amorphous indium zinc oxide with an atomic In:Zn ratio of 1:1, O atom (bonded to 1 In and 3 Zn; 3.75 Å from the defect) at interstitial H (charge +1; as a hydroxyl; nearest metals Zn at 2.5 Å, Zn at 2.6 Å, Zn at 2.6 Å, In at 2.6 Å and In at 2.8 Å) / DFT (r2SCAN) (remark: not checked against measurements; a learned potential made the glass; without the cell's charged background, about 0.2 eV higher per unit of positive charge; with the core hole its sign may differ) / ΔE$_{B}$(O 1s, initial state) with respect to the pristine-film O average 0.51 eV / O 1s BE shift (initial state only, same atom, defective minus pristine) 0.17 eV
amorphous gallium zinc oxide with an atomic Ga:Zn ratio of 5:1, O atom (bonded to 2 Ga and 1 Zn; 2.76 Å from the defect) at an O vacancy holding one H (charge +1; as H on metal; the missing O was bonded to 2 Ga and 1 Zn; nearest metals Ga at 1.7 Å, Zn at 2.0 Å, Ga at 2.5 Å, Ga at 2.8 Å and Ga at 3.2 Å) / DFT (r2SCAN) (remark: not checked against measurements; a learned potential made the glass; without the cell's charged background, about 0.2 eV higher per unit of positive charge; with the core hole its sign may differ) / ΔE$_{B}$(O 1s, initial state) with respect to the pristine-film O average 0.07 eV / O 1s BE shift (initial state only, same atom, defective minus pristine) 0.23 eV
amorphous In-Ga oxide (In:Ga = 1:5), O atom (bonded to 1 In and 2 Ga; 3.43 Å from the defect) at an O vacancy holding one H (charge -1; as H on metal; the missing O was bonded to 1 In and 2 Ga; nearest metals Ga at 1.6 Å, Ga at 2.0 Å, In at 2.2 Å, Ga at 3.3 Å and Ga at 3.3 Å) / DFT (r2SCAN) (remark: not checked against measurements; a learned potential made the glass; metals trap two of the electrons, and in HSE06 such forms are almost never as stable as charge +1; without the cell's charged background, about 0.2 eV higher per unit of positive charge; with the core hole its sign may differ) / ΔE$_{B}$(O 1s, initial state) with respect to the pristine-film O average -0.43 eV / O 1s BE shift (initial state only, same atom, defective minus pristine) -0.25 eV
amorphous indium zinc oxide with an atomic In:Zn ratio of 1:5, O atom (bonded to 4 Zn; 3.21 Å from the defect) at interstitial H (charge +1; as a hydroxyl; nearest metals Zn at 2.2 Å, Zn at 2.3 Å, Zn at 2.4 Å, Zn at 2.5 Å and Zn at 2.6 Å) / DFT (r2SCAN) (remark: not checked against measurements; a learned potential made the glass; without the cell's charged background, about 0.2 eV higher per unit of positive charge; with the core hole its sign may differ) / ΔE$_{B}$(O 1s, initial state) with respect to the pristine-film O average 0.44 eV / O 1s BE shift (initial state only, same atom, defective minus pristine) -0.11 eV
amorphous In-Ga oxide (In:Ga = 2:1), O atom (bonded to 4 In; 3.49 Å from the defect) at an O vacancy holding two H (charge 0; as two H on metals; the missing O was bonded to 2 In and 1 Ga; nearest metals Ga at 1.9 Å, In at 2.0 Å, In at 2.1 Å, In at 3.4 Å and In at 3.8 Å) / DFT (r2SCAN) (remark: not checked against measurements; a learned potential made the glass; the structure isn't a minimum in HSE06; includes a lasting rearrangement of the glass; with the core hole its sign may differ) / ΔE$_{B}$(O 1s, initial state) with respect to the pristine-film O average 0.05 eV / O 1s BE shift (initial state only, same atom, defective minus pristine) 0.03 eV
In-Ga-Zn oxide (amorphous, 2:3:1 metal atomic ratio), O atom (bonded to 2 Ga and 1 Zn; 3.12 Å from the defect) at an O vacancy holding two H (charge 0; as two H on metals; the missing O was bonded to 1 In, 2 Ga and 1 Zn; nearest metals Ga at 2.0 Å, Ga at 2.2 Å, In at 2.3 Å, Zn at 2.8 Å and Ga at 3.4 Å) / DFT (r2SCAN) (remark: not checked against measurements; a learned potential made the glass; with the core hole its sign may differ) / ΔE$_{B}$(O 1s, initial state) with respect to the pristine-film O average 0.07 eV / O 1s BE shift (initial state only, same atom, defective minus pristine) 0.16 eV
amorphous In-Ga oxide (In:Ga = 1:1), O atom (bonded to 2 In and 2 Ga; to 3 In and 1 Ga without the defect; 2.70 Å from the defect) at interstitial H (charge -1; as H on metal; nearest metals In at 1.8 Å, In at 2.1 Å, Ga at 2.7 Å, In at 3.2 Å and Ga at 3.4 Å) / DFT (r2SCAN) (remark: not checked against measurements; a learned potential made the glass; usually not the lowest form at this charge; includes a lasting rearrangement of the glass; without the cell's charged background, about 0.2 eV higher per unit of positive charge; with the core hole its sign may differ) / ΔE$_{B}$(O 1s, initial state) with respect to the pristine-film O average -0.33 eV / O 1s BE shift (initial state only, same atom, defective minus pristine) -0.24 eV
amorphous indium zinc oxide with an atomic In:Zn ratio of 5:1, O atom (bonded to 4 In; 2.86 Å from the defect) at an O vacancy holding two H (charge +2; as one H on metal and a hydroxyl; the missing O was bonded to 2 In and 1 Zn; nearest metals Zn at 1.9 Å, In at 2.3 Å, In at 2.5 Å, Zn at 2.7 Å and In at 3.4 Å) / DFT (r2SCAN) (remark: not checked against measurements; a learned potential made the glass; without the cell's charged background, about 0.2 eV higher per unit of positive charge; with the core hole its sign may differ) / ΔE$_{B}$(O 1s, initial state) with respect to the pristine-film O average 0.03 eV / O 1s BE shift (initial state only, same atom, defective minus pristine) 0.00 eV
In-Ga-Zn oxide (amorphous, 3:2:1 metal atomic ratio), O atom (bonded to 1 In and 2 Ga; 2.74 Å from the defect) at an O vacancy holding one H (charge +1; as H on metal; the missing O was bonded to 2 In and 2 Ga; nearest metals Ga at 1.8 Å, Ga at 2.1 Å, In at 2.5 Å, In at 2.6 Å and In at 3.6 Å) / DFT (r2SCAN) (remark: not checked against measurements; a learned potential made the glass; without the cell's charged background, about 0.2 eV higher per unit of positive charge; with the core hole its sign may differ) / ΔE$_{B}$(O 1s, initial state) with respect to the pristine-film O average 0.09 eV / O 1s BE shift (initial state only, same atom, defective minus pristine) 0.13 eV
amorphous gallium zinc oxide with an atomic Ga:Zn ratio of 1:1, O atom (bonded to 2 Ga and 1 Zn; 1.75 Å from the defect) at interstitial H (charge +1; as a hydroxyl; nearest metals Ga at 2.4 Å, Zn at 2.4 Å, Ga at 2.7 Å, Ga at 2.7 Å and Zn at 2.9 Å) / DFT (r2SCAN) (remark: not checked against measurements; a learned potential made the glass; includes a lasting rearrangement of the glass; without the cell's charged background, about 0.2 eV higher per unit of positive charge; with the core hole its sign may differ) / ΔE$_{B}$(O 1s, initial state) with respect to the pristine-film O average 0.16 eV / O 1s BE shift (initial state only, same atom, defective minus pristine) 0.29 eV
amorphous In-Ga oxide (In:Ga = 1:2), O atom (bonded to 1 In and 2 Ga; 2.63 Å from the defect) (the lower in shift of 2 such) at an O vacancy holding two H (charge 0; as two H on metals; the missing O was bonded to 3 Ga; nearest metals Ga at 1.9 Å, Ga at 2.3 Å, Ga at 2.4 Å, Ga at 2.9 Å and Ga at 3.0 Å) / DFT (r2SCAN) (remark: not checked against measurements; a learned potential made the glass; with the core hole its sign may differ) / ΔE$_{B}$(O 1s, initial state) with respect to the pristine-film O average -0.10 eV / O 1s BE shift (initial state only, same atom, defective minus pristine) 0.30 eV
amorphous Ga2O3, O atom (bonded to 3 Ga; 2.97 Å from the defect) at an O vacancy (charge +2; the missing O was bonded to 3 Ga; nearest metals Ga at 2.3 Å, Ga at 2.3 Å, Ga at 2.5 Å, Ga at 3.1 Å and Ga at 3.1 Å) / DFT (r2SCAN) (remark: not checked against measurements; a learned potential made the glass; without the cell's charged background, about 0.2 eV higher per unit of positive charge; with the core hole its sign may differ) / ΔE$_{B}$(O 1s, initial state) with respect to the pristine-film O average 0.42 eV / O 1s BE shift (initial state only, same atom, defective minus pristine) 0.72 eV
In-Ga-Zn oxide (amorphous, 2:1:2 metal atomic ratio), O atom (bonded to 1 In and 3 Zn; 3.07 Å from the defect) at interstitial H (charge -1; as a hydroxyl; nearest metals Zn at 2.6 Å, In at 2.6 Å, In at 2.9 Å, In at 2.9 Å and In at 3.0 Å) / DFT (r2SCAN) (remark: not checked against measurements; a learned potential made the glass; it may ionize in a larger cell; metals trap two of the electrons, and in HSE06 such forms are almost never as stable as charge +1; without the cell's charged background, about 0.2 eV higher per unit of positive charge; with the core hole its sign may differ) / ΔE$_{B}$(O 1s, initial state) with respect to the pristine-film O average -0.30 eV / O 1s BE shift (initial state only, same atom, defective minus pristine) -0.21 eV
InGaZnO$_{4}$ (amorphous, quench rate = 3 K/ps), O atom (bonded to 1 In, 1 Ga and 1 Zn; 3.17 Å from the defect) at an O vacancy holding two H (charge 0; as two H on metals; the missing O was bonded to 2 In and 2 Zn; nearest metals In at 2.0 Å, Zn at 2.0 Å, Zn at 2.2 Å, In at 2.7 Å and Ga at 3.3 Å) / DFT (r2SCAN) (remark: not checked against measurements; a learned potential made the glass; with the core hole its sign may differ) / ΔE$_{B}$(O 1s, initial state) with respect to the pristine-film O average -0.15 eV / O 1s BE shift (initial state only, same atom, defective minus pristine) 0.04 eV
amorphous gallium zinc oxide with an atomic Ga:Zn ratio of 1:5, O atom (bonded to 1 Ga and 3 Zn; 3.11 Å from the defect) at an O vacancy (charge +2; the missing O was bonded to 1 Ga and 3 Zn; nearest metals Zn at 2.3 Å, Zn at 2.4 Å, Zn at 2.5 Å, Ga at 3.1 Å and Zn at 3.4 Å) / DFT (r2SCAN) (remark: not checked against measurements; a learned potential made the glass; includes a lasting rearrangement of the glass; without the cell's charged background, about 0.2 eV higher per unit of positive charge; with the core hole its sign may differ) / ΔE$_{B}$(O 1s, initial state) with respect to the pristine-film O average 0.43 eV / O 1s BE shift (initial state only, same atom, defective minus pristine) -0.21 eV
amorphous gallium zinc oxide with an atomic Ga:Zn ratio of 2:1, O atom (bonded to 3 Ga; 2.71 Å from the defect) at an O vacancy (charge 0; the missing O was bonded to 2 Ga and 1 Zn; nearest metals Ga at 1.4 Å, Ga at 1.7 Å, Zn at 2.3 Å, Ga at 3.1 Å and Ga at 3.1 Å) / DFT (r2SCAN) (remark: not checked against measurements; a learned potential made the glass; with the core hole its sign may differ) / ΔE$_{B}$(O 1s, initial state) with respect to the pristine-film O average 0.27 eV / O 1s BE shift (initial state only, same atom, defective minus pristine) -0.09 eV